We ran the study of a defect in DD-RSH-CAM (with r2SCAN's lattice and size correction) on Tl_i in indium monosulfide (I4/mmm) and found that its defect's deepest level by DD-RSH-CAM, from the nearer band edge is 0.26 eV.

We ran DFT-r2SCAN on La4Ge2Sb (I-42d) and found that its elongation of the equilibrium shape is 1.05, its flatness of the equilibrium shape is 1, its share of the equilibrium shape on its main form of face is 39 %, its mean surface energy of the equilibrium shape is 0.90 J/m², its formation energy of a 5 nm particle is -0.878 eV per atom and its sphericity of the equilibrium shape is 0.98.

When Sc2OsZn (P4/mmm) is calculated with r2SCAN+rVV10, the density is 8.26 g/cm³, the energy above competing phases is -25 meV/atom, the cohesive energy is 5.16 eV/atom and the states at Fermi level is 0.51 per eV per atom.

When ordered Mg0.5Hg0.5O (R-3m) is calculated with DFT-r2SCAN, the density is 8.04 g/cm³, the energy above competing phases is -1 meV/atom and the cohesive energy is 3.65 eV/atom.

When Y15CrO16(O2)8 (Cm) is calculated with DFT-r2SCAN, the bulk modulus is 157 GPa.

We ran DFT-r2SCAN on indium niobate (C2/m) and found that its calculated least direct gap is 4.29 eV.

When Ag5Au5Zn2 (C2/m) is calculated with DFT-r2SCAN, the density is 13.58 g/cm³, the energy above competing phases is 22 meV/atom, the cohesive energy is 2.95 eV/atom and the states at Fermi level is 0.26 per eV per atom.

We ran r2SCAN+rVV10 on the (310) surface plane of Sc3SbTe2 (Cmcm) and found that its work function is 4.09 eV.

We ran r2SCAN, without spin-orbit coupling, over all directions on cubic BaSnO3 (Pm-3m) and found that its mean electron effective mass is 0.20 electron masses. In the lab, BaSnO3 (cubic perovskite, Pm-3m) shows an electron mass of 0.19 m_e (film, 1.6e+19 carriers per cm³, at or below this carrier density).

When HfCo4Ge2 (P4_2/mnm) is calculated with DFT-r2SCAN, the largest atomic moment is 1.67 μB, the magnetisation is 0.79 T, the size of the spin polarisation at Fermi level is 27 % and the lead of parallel spins over the best other order is 54 meV per magnetic atom.

We ran RPBE on the (100) surface plane of MgSc6S8 (Fm-3m) (remark: on the ScS side of (100), next to Sc) and found that its barrier to splitting gaseous CO2 in RPBE is 0.15 eV, its barrier to splitting adsorbed CO2 in RPBE is 0.72 eV, its transition-state energy for splitting CO2 in RPBE is 0.15 eV and its energy of CO2's fragments side by side in RPBE is 0.01 eV.

When the (100) surface of ScNb31N32 (Pm-3m) is calculated with DFT-PBEsol (remark: perhaps lowered by a distortion), the surface energy is 1.28 J/m².

We ran r2SCAN+rVV10 on the (110) surface plane of CuNbO3 (C2/m) and found that its ionization potential is 6.41 eV.

We ran DFT-r2SCAN on YTa3N6 (Ia-3) and found that its shear modulus is 95 GPa and its Young's modulus is 248 GPa.

When NaCaMgAlSi4O12 (C2) is calculated with r2SCAN+rVV10, the shear modulus is 83 GPa and the Young's modulus is 207 GPa.

When Ba3AsP2 (P-62m) is calculated with G₀W₀@r2SCAN, before the exciton, the calculated band gap by G0W0, before the exciton is 1.53 eV.

We ran r2SCAN+rVV10 on Tl2TeO2F4 (C2/m) and found that its net magnetic moment is 0.00 μB per atom.

We ran revTPSS on MnFeB (Fmmm) and found that its formation energy is -0.38 eV per atom.

When lithium zinc iodide (Pnma) is calculated with r2SCAN+rVV10, the formation energy is -1.07 eV per atom.

When Ca3Pt2Ga2 (Pbcm) is calculated with DFT-r2SCAN, the density is 6.90 g/cm³, the energy above competing phases is -32 meV/atom, the cohesive energy is 4.26 eV/atom and the states at Fermi level is 0.37 per eV per atom.

We ran RPBE on the (131) surface plane of Zr5TiN6 (C2/m) and found that its adsorption energy of whole N2 in RPBE is -0.28 eV.

When Cs3P2 (C2/c) is calculated with r2SCAN+rVV10, the bulk modulus is 17 GPa.

We ran DFT-r2SCAN on MnIn31O32 (I4mm) (remark: the magnetic order is undecided) and found that its net magnetic moment is 0.06 μB per atom.

We ran G₀W₀@r2SCAN (with r2SCAN's spin-orbit coupling added) on SiSe (Pmna) and found that its calculated least direct gap by G0W0 with spin-orbit coupling is 1.66 eV and its calculated excess of the least direct gap over the band gap by G0W0 with spin-orbit coupling is 0.00 eV.